First-principles data

## HfScInAl [I4/mmm]
HSE06 results
bulk modulus: 91 GPa

## MgIn2Te4 [P-42m]
BLYP results
bulk modulus: 20 GPa